{"formula": "monoclinic ZrO2", "sg": "P2_1/c, no. 14", "case": "substitutional Ni on the Zr site, charge +2, spin 1, about C1 symmetry, nucleus: O with 1 Ni at 1.86 Å and 2 Zr at 2.11 to 2.17 Å, 2.59 Å from the atom with the most spin", "xc": "HSE06", "remark": "a lower, rearranged state exists", "¹⁷O HFC principal value Aii (lowest in magnitude) [MHz]": -0.20, "¹⁷O HFC principal value Aii (second largest in magnitude) [MHz]": 0.62, "principal component of A(¹⁷O) with the largest absolute value [MHz]": -9.36, "A_iso^core(¹⁷O) [MHz]": 2.14}